Calculated properties

Formula; Symmetry; System; Theory; Remark; Result
ZrSi2; Cmcm; free-standing 1.1 nm thick (001) film, 6 atomic layers, 300 K, current along [1-10]; RPBE on rescaled r²SCAN geometries; not checked against measurements; "ballistic conductance normalised to width 3.90 G₀/nm; ballistic Landauer conductance per cross-sectional area G/A 0.273 ×10¹⁵ S/m²; area-normalized ballistic conductance relative to bulk 1.18; bulk-normalized conductivity (CRTA, same τ as bulk) 1.25"
Al₂Sc; Fd3̄m, no. 227; freestanding 1.96-nm-thick (111)-oriented thin film, [12̄1] transport at 300 K, 17 atomic layers, two Al-terminated surfaces with an as-cut outer Al–Sc interlayer distance of 1.64 Å; PBEsol on rescaled r²SCAN geometries; not checked against measurements; "ballistic conductance normalised to width 10.6 G₀/nm; ballistic Landauer conductance per cross-sectional area G/A 0.418 ×10¹⁵ S/m²; area-normalized ballistic conductance relative to bulk 0.765; bulk-normalized conductivity (CRTA, same τ as bulk) 0.657"
OsSi (osmium monosilicide); Pm3̄m, no. 221; freestanding 2.97-nm-thick (111)-oriented thin film, 35-atomic-layer slab, Si termination on both surfaces, 300 K, current ∥ [101̄]; PBEsol + non-self-consistent spin-orbit coupling on rescaled r²SCAN geometries; not checked against measurements; "ballistic conductance per unit width for a Fermi level shift of -0.2 eV 15.7 G₀/nm; ballistic conductance per unit width for a Fermi level shift of -0.1 eV 12.9 G₀/nm; ballistic conductance per unit width for a Fermi level shift of +0.1 eV 9.98 G₀/nm; ballistic conductance per unit width for a Fermi level shift of +0.2 eV 9.36 G₀/nm"
MoP (molybdenum monophosphide); P6̄m2, no. 187; freestanding 0.65-nm-thick (112̄0)-oriented thin film, 4 atomic planes, ordered array of 5.6 N adatoms per nm² on the upper surface, at 300 K, current flow in the [11̄00] direction; RPBE on rescaled r²SCAN geometries; "not checked against measurements; functionals differ widely on its moments"; "ballistic conductance normalised to width 3.04 G₀/nm; ballistic Landauer conductance per cross-sectional area G/A 0.362 ×10¹⁵ S/m²; area-normalized ballistic conductance relative to bulk 0.607; bulk-normalized conductivity (CRTA, same τ as bulk) 0.201; ratio of majority-spin to total ballistic conductance 45 %; ballistic conductance relative to the clean film along the same crystal direction 1.00"
NbP; I41md; free-standing 0.66 nm thick (112) film, 6 atomic layers, unlike faces with the top one Nb-terminated, with 3.4 H atoms/nm² adsorbed in an ordered layer on the top face, 300 K, current along [11-1]; PBEsol on rescaled r²SCAN geometries; not checked against measurements; "ballistic conductance per unit width for a Fermi level shift of -0.2 eV 1.99 G₀/nm; ballistic conductance per unit width for a Fermi level shift of -0.1 eV 2.28 G₀/nm; ballistic conductance per unit width for a Fermi level shift of +0.1 eV 2.74 G₀/nm; ballistic conductance per unit width for a Fermi level shift of +0.2 eV 2.32 G₀/nm"
Ru; P63/mmc; free-standing 0.68 nm thick (11-20) film, 5 atomic layers, with 5 O atoms/nm² adsorbed in an ordered layer on the top face, 300 K, current along [1-100]; RPBE on rescaled r²SCAN geometries; "not checked against measurements; functionals differ widely on its moments"; "ballistic conductance normalised to width 5.00 G₀/nm; ballistic Landauer conductance per cross-sectional area G/A 0.566 ×10¹⁵ S/m²; area-normalized ballistic conductance relative to bulk 0.409; bulk-normalized conductivity (CRTA, same τ as bulk) 0.101; ratio of majority-spin to total ballistic conductance 52 %; ballistic conductance relative to the clean film along the same crystal direction 0.634"
Os (osmium); P6₃/mmc, no. 194; freestanding 3.01-nm-thick (112̄0)-oriented thin film, 22 atomic layers thick, [0001] transport direction, T = 300 K; PBEsol on rescaled r²SCAN geometries; "not checked against measurements; functionals differ widely on its moments"; "ballistic conductance normalised to width 39.8 G₀/nm; ballistic Landauer conductance per cross-sectional area G/A 1.03 ×10¹⁵ S/m²; area-normalized ballistic conductance relative to bulk 0.711; bulk-normalized conductivity (CRTA, same τ as bulk) 0.489"
W₂N (ditungsten nitride); I4₁/amd, no. 141; freestanding 0.79-nm-thick (001)-oriented thin film, thickness 12 atomic layers, W-terminated on both sides and cleaved 0.14 Å above the next N plane, T = 300 K, transport along the more conducting of the in-plane <100> axes; r2SCAN meta-GGA; not checked against measurements; "ballistic conductance per unit width for a Fermi level shift of -0.2 eV 8.54 G₀/nm; ballistic conductance per unit width for a Fermi level shift of -0.1 eV 8.63 G₀/nm; ballistic conductance per unit width for a Fermi level shift of +0.1 eV 7.44 G₀/nm; ballistic conductance per unit width for a Fermi level shift of +0.2 eV 7.59 G₀/nm"
TaC (tantalum(IV) carbide); Fm3̄m, no. 225; freestanding 1.93-nm-thick (111)-oriented thin film, 15-atomic-layer slab, Ta termination on both surfaces, 300 K, current ∥ [101̄]; RPBE on rescaled r²SCAN geometries; not checked against measurements; "ballistic conductance normalised to width 14.0 G₀/nm; ballistic Landauer conductance per cross-sectional area G/A 0.557 ×10¹⁵ S/m²; area-normalized ballistic conductance relative to bulk 0.526; bulk-normalized conductivity (CRTA, same τ as bulk) 0.263"
Al₃Hf; I4/mmm, no. 139; freestanding 1.41-nm-thick (112)-oriented thin film, Al3Ti-type (D0₂₂), 6 atomic layers, at 300 K, current direction [111̄]; PBEsol on rescaled r²SCAN geometries; not checked against measurements; "ballistic conductance per unit width for a Fermi level shift of -0.2 eV 6.91 G₀/nm; ballistic conductance per unit width for a Fermi level shift of -0.1 eV 6.60 G₀/nm; ballistic conductance per unit width for a Fermi level shift of +0.1 eV 7.18 G₀/nm; ballistic conductance per unit width for a Fermi level shift of +0.2 eV 6.29 G₀/nm"
TaN; Fm-3m; free-standing 0.38 nm thick (111) film, 3 atomic layers, both faces Ta-terminated, 300 K, current along [10-1]; r2SCAN meta-GGA; not checked against measurements; "ballistic conductance per unit width for a Fermi level shift of -0.2 eV 5.05 G₀/nm; ballistic conductance per unit width for a Fermi level shift of -0.1 eV 5.35 G₀/nm; ballistic conductance per unit width for a Fermi level shift of +0.1 eV 5.82 G₀/nm; ballistic conductance per unit width for a Fermi level shift of +0.2 eV 6.04 G₀/nm"
ScAl; Pm-3m; free-standing 0.72 nm thick (110) film, 3 atomic layers, 300 K, current along [001]; r2SCAN meta-GGA; not checked against measurements; "ballistic conductance per unit width for a Fermi level shift of -0.2 eV 6.08 G₀/nm; ballistic conductance per unit width for a Fermi level shift of -0.1 eV 6.18 G₀/nm; ballistic conductance per unit width for a Fermi level shift of +0.1 eV 5.61 G₀/nm; ballistic conductance per unit width for a Fermi level shift of +0.2 eV 4.29 G₀/nm"